DFT results

Crystal	Case	Functional	r_Al–Cl (bond formed during the reaction) [Å]	Bond order (Mayer) of the Al–Cl bond formed on going from reactants to products
entrance-channel complex of the gas-phase WH2Cl3 + AlH3 → WH3Cl2 + AlH2Cl exchange reaction	multiplicity = 2	ωB97X-D3(BJ)	3.32	0.02
intermediate of the gas-phase ligand exchange Ti(CH3)CpCl2 + Al(CH3)3 → Ti(CH3)2CpCl + Al(CH3)2Cl	singlet state, old and new bonds both present	ωB97X-D3(BJ)	2.27	0.56
product complex for the gas-phase ligand-exchange reaction IrCl(CO)3 + Al(C2H5)3 → Ir(C2H5)(CO)3 + Al(C2H5)2Cl	spin singlet	ωB97X-D3(BJ)	2.17	0.98